Simulation summary

compound; case; method; remark; core-level O 1s binding energy (from the vacuum level of the adsorbate-free surface, calibrated to one measured line) [eV]; core-level O 1s binding-energy shift (relative to the substrate's own line) [eV]; initial-state part of the O 1s shift (relative to the substrate's own line) [eV]; final-state (screening) part of the O 1s shift (relative to the substrate's own line) [eV]
(101) surface of α-cristobalite SiO2 with a single-silanol density of 4.9 nm⁻²; "surface O atom (bonded to Si, and to Sn of the adsorbate; 0.1 Å above the adsorbate-free surface's top heavy atom) beside the adsorbed product of the step O-H* + Sn(NMe2)4 → O-Sn(NMe2)3* + HNMe2, coverage 0.61 × 10¹⁴ cm⁻²"; r2SCAN ΔSCF on r2SCAN+rVV10 geometries; "its lab check passed, but had no case like this; the product may have lower forms"; 537.18; -0.79; -0.18; -0.61